DFT results

Task: estimate the rev-vdW-DF2 result for subsurface interstitial N under the Ni/Si-terminated NiSi(010) surface (axes b < a < c, the most weakly bound atom of an adsorbed layer of 5.2 N atoms/nm² (3 per cell), with the others left on the surface, most stable site up to 2.15 Å deep) (remark: this method missed its lab check on pure metals).
Answer: ΔE vs. N(ads) 2.23 eV